First-principles data

1. methylated amorphous SiO₂ with 2.8 Si-CH₃/nm² and 1.4 OH/nm² (model of SiOCH), MoF6 adsorbed, 1.45 nm² cell: transition-state theory on optB88-vdW//r2SCAN+rVV10 (remark: not checked against measurements; one patch of a glass that a learned potential made; the slab may have a lower form) Arrhenius parameter Ea of molecular desorption at 250 °C 0.52 eV, log10 of the rate constant for non-dissociative desorption in s⁻¹ at 150 °C 9.2, log10 of the rate constant for non-dissociative desorption in s⁻¹ at 250 °C 10.5, log10 of the rate constant for non-dissociative desorption in s⁻¹ at 350 °C 11.3, log10 of the rate constant for non-dissociative desorption in s⁻¹ at 450 °C 11.8
2. amorphous HfO2 with 6.7 OH per nm², tetrakis(tert-butoxo)hafnium adsorbed on a full inhibitor layer of bis(dimethylamino)dimethylsilane (bound by SiMe2(NMe2)2 + H* → SiC4H12N* + C2H7N; 1.7 per nm²), less one molecule per cell,, 1.19 nm² cell: transition-state theory on r2SCAN+rVV10 (remark: not checked against measurements; crowded by its periodic images; one patch of a glass that a learned potential made; with estimated vibrations) Arrhenius parameter Ea of molecular desorption at 250 °C 1.32 eV, log10 of the frequency factor for molecular desorption in s⁻¹ at 250 °C 20.8, log10 of the rate constant for non-dissociative desorption in s⁻¹ at 150 °C 5.1, log10 of the rate constant for non-dissociative desorption in s⁻¹ at 250 °C 8.2, log10 of the rate constant for non-dissociative desorption in s⁻¹ at 350 °C 10.2
3. a-Si₃N₄ with 4.3 NH₂/nm² and 4.3 NH/nm², Mo(CO)6 adsorbed on a full inhibitor layer of HCOOH (bound by HCOOH + NH2* → CHO2* + NH3; 4.3 per nm²), 1.16 nm² cell: transition-state theory on optB88-vdW//r2SCAN+rVV10 (remark: not checked against measurements; one patch of a glass that a learned potential made; the slab has a lower form; with estimated vibrations) Arrhenius parameter Ea of molecular desorption at 250 °C 0.59 eV, log10 of the rate constant for non-dissociative desorption in s⁻¹ at 150 °C 9.3, log10 of the rate constant for non-dissociative desorption in s⁻¹ at 250 °C 10.7, log10 of the rate constant for non-dissociative desorption in s⁻¹ at 350 °C 11.6
4. bare tungsten(110), MoOF4 adsorbed on a full inhibitor layer of aniline (bound by aniline → C6H6N* + ½ H2; 2.0 per nm²), less one molecule per cell,, 1.48 nm² cell: transition-state theory on optB88-vdW//r2SCAN+rVV10 (remark: not checked against measurements; with estimated vibrations) Arrhenius parameter Ea of molecular desorption at 400 °C 4.16 eV, log10 of the rate constant for non-dissociative desorption in s⁻¹ at 250 °C -21.6, log10 of the rate constant for non-dissociative desorption in s⁻¹ at 400 °C -12.6, log10 of the rate constant for non-dissociative desorption in s⁻¹ at 550 °C -7.0
5. a-Si₂N₂O with NH₂, OH and NH surface densities of 1.7, 3.4 and 3.4 nm⁻², MoOCl4 adsorbed, 1.18 nm² cell: transition-state theory on optB88-vdW//r2SCAN+rVV10 (remark: not checked against measurements; one patch of a glass that a learned potential made; the slab has a lower form) Arrhenius parameter Ea of molecular desorption at 250 °C 1.09 eV, log10 of the rate constant for non-dissociative desorption in s⁻¹ at 150 °C 4.1, log10 of the rate constant for non-dissociative desorption in s⁻¹ at 250 °C 6.6, log10 of the rate constant for non-dissociative desorption in s⁻¹ at 350 °C 8.3, log10 of the rate constant for non-dissociative desorption in s⁻¹ at 450 °C 9.5
6. bare TiN(100), MoF6 adsorbed on a full inhibitor layer of butylphosphonic acid (bound by BuPO3H2 → PC4H10O3* + ½ H2; 5.6 per nm²), less one molecule per cell,, 1.78 nm² cell: transition-state theory on optB88-vdW//r2SCAN+rVV10 (remark: not checked against measurements; it binds more strongly between the inhibitors; the adsorbed precursor is ionized, so this holds only at about one per cell; with estimated vibrations) Arrhenius parameter Ea of molecular desorption at 400 °C 1.41 eV, log10 of the rate constant for non-dissociative desorption in s⁻¹ at 250 °C 1.7, log10 of the rate constant for non-dissociative desorption in s⁻¹ at 400 °C 4.8, log10 of the rate constant for non-dissociative desorption in s⁻¹ at 550 °C 6.7
7. Si(100)-(2×1) with H-Si-Si-H surface dimers (one H per dimer atom), RuO4 adsorbed, 1.18 nm² cell: transition-state theory on rev-vdW-DF2//r2SCAN+rVV10 (remark: not checked against measurements; a lower, reacted state exists; an electron probably moves on adsorption) Arrhenius parameter Ea of molecular desorption at 250 °C 0.22 eV, log10 of the rate constant for non-dissociative desorption in s⁻¹ at 150 °C 12.5, log10 of the rate constant for non-dissociative desorption in s⁻¹ at 250 °C 13.0
8. amorphous Al₂O₃ surface with an OH density of 7.2 nm⁻², bis(ethylbenzene)molybdenum adsorbed on a full inhibitor layer of bis(dimethylamino)dimethylsilane (bound by SiMe2(NMe2)2 + H* → SiC4H12N* + C2H7N; 1.8 per nm²), 1.11 nm² cell: transition-state theory on r2SCAN+rVV10 (remark: not checked against measurements; crowded by its periodic images; one patch of a glass that a learned potential made; the slab has a lower form; with estimated vibrations) Arrhenius parameter Ea of molecular desorption at 250 °C 0.71 eV, log10 of the frequency factor for molecular desorption in s⁻¹ at 250 °C 18.4, log10 of the rate constant for non-dissociative desorption in s⁻¹ at 150 °C 9.9, log10 of the rate constant for non-dissociative desorption in s⁻¹ at 250 °C 11.6, log10 of the rate constant for non-dissociative desorption in s⁻¹ at 350 °C 12.7
9. bare Cu(111), H2O adsorbed on a full inhibitor layer of methanethiol (bound by MeSH → CH3S* + ½ H2; 6.1 per nm²), 1.48 nm² cell: transition-state theory on rev-vdW-DF2//r2SCAN+rVV10 (remark: r2SCAN+rVV10 missed its lab check on layers' densities and losses) Arrhenius parameter Ea of molecular desorption at 250 °C 0.14 eV, log10 of the rate constant for non-dissociative desorption in s⁻¹ at 150 °C 12.4, log10 of the rate constant for non-dissociative desorption in s⁻¹ at 250 °C 12.7, log10 of the rate constant for non-dissociative desorption in s⁻¹ at 350 °C 12.9, log10 of the rate constant for non-dissociative desorption in s⁻¹ at 450 °C 13.0
10. hydroxylated monoclinic ZrO2(-111), with 4.5 bridging OH per nm², MoCl5 adsorbed, 1.33 nm² cell: transition-state theory on optB88-vdW//r2SCAN+rVV10 (remark: not checked against measurements; includes a rearrangement of the surface) Arrhenius parameter Ea of molecular desorption at 250 °C 2.89 eV, log10 of the rate constant for non-dissociative desorption in s⁻¹ at 150 °C -16.6, log10 of the rate constant for non-dissociative desorption in s⁻¹ at 250 °C -10.0, log10 of the rate constant for non-dissociative desorption in s⁻¹ at 350 °C -5.6, log10 of the rate constant for non-dissociative desorption in s⁻¹ at 450 °C -2.4
11. bare molybdenum(110), Mo(CO)6 adsorbed on a full inhibitor layer of CF3COOH (bound by CF3COOH → C2OF3* + O* + ½ H2; 3.9 per nm²), 1.54 nm² cell: transition-state theory on rev-vdW-DF2//r2SCAN+rVV10 (remark: not checked against measurements; with estimated vibrations) Arrhenius parameter Ea of molecular desorption at 250 °C 0.36 eV, log10 of the rate constant for non-dissociative desorption in s⁻¹ at 150 °C 12.1, log10 of the rate constant for non-dissociative desorption in s⁻¹ at 250 °C 13.0
12. bare CoSi2(111), ending in a Si-Co-Si trilayer, HfCl4 adsorbed, 1.10 nm² cell: transition-state theory on r2SCAN+rVV10 (remark: not checked against measurements) Arrhenius parameter Ea of molecular desorption at 250 °C 1.04 eV, log10 of the frequency factor for molecular desorption in s⁻¹ at 250 °C 17.0, log10 of the rate constant for non-dissociative desorption in s⁻¹ at 150 °C 4.6, log10 of the rate constant for non-dissociative desorption in s⁻¹ at 250 °C 7.0, log10 of the rate constant for non-dissociative desorption in s⁻¹ at 350 °C 8.6, log10 of the rate constant for non-dissociative desorption in s⁻¹ at 450 °C 9.7
13. bare ruthenium(0001), HfCl4 adsorbed on a full inhibitor layer of benzaldehyde (bound by benzaldehyde → C7H5O* + ½ H2; 2.5 per nm²), 1.57 nm² cell: transition-state theory on r2SCAN+rVV10 (remark: not checked against measurements; the inhibitors move aside, over an unknown barrier; with estimated vibrations) Arrhenius parameter Ea of molecular desorption at 250 °C 1.25 eV, log10 of the frequency factor for molecular desorption in s⁻¹ at 250 °C 17.6, log10 of the rate constant for non-dissociative desorption in s⁻¹ at 150 °C 2.7, log10 of the rate constant for non-dissociative desorption in s⁻¹ at 250 °C 5.6, log10 of the rate constant for non-dissociative desorption in s⁻¹ at 350 °C 7.5
14. Cu₂O(100) with 5.6×10¹⁴ cm⁻² bridging OH (copper native oxide model), MoCl5 adsorbed on a full inhibitor layer of ethanol (bound by EtOH + OH* → C2H5O* + H2O; 5.6 per nm²), 1.43 nm² cell: transition-state theory on HSE06-D3(BJ)//r2SCAN+rVV10 (remark: not checked against measurements; its electronic state is in doubt; the adsorbed precursor is ionized, so this holds only at about one per cell; with estimated vibrations) Arrhenius parameter Ea of molecular desorption at 400 °C 0.66 eV, log10 of the rate constant for non-dissociative desorption in s⁻¹ at 250 °C 10.2, log10 of the rate constant for non-dissociative desorption in s⁻¹ at 400 °C 11.6, log10 of the rate constant for non-dissociative desorption in s⁻¹ at 550 °C 12.5
15. amorphous TiO₂ surface with an OH density of 4.1 nm⁻², tricarbonyl(2,3-dimethylbutadiene)ruthenium adsorbed, 1.46 nm² cell: transition-state theory on HSE06-D3(BJ)//r2SCAN+rVV10 (remark: not checked against measurements; one patch of a glass that a learned potential made) Arrhenius parameter Ea of molecular desorption at 250 °C 1.09 eV, log10 of the rate constant for non-dissociative desorption in s⁻¹ at 150 °C 5.2, log10 of the rate constant for non-dissociative desorption in s⁻¹ at 250 °C 7.7, log10 of the rate constant for non-dissociative desorption in s⁻¹ at 350 °C 9.4, log10 of the rate constant for non-dissociative desorption in s⁻¹ at 450 °C 10.6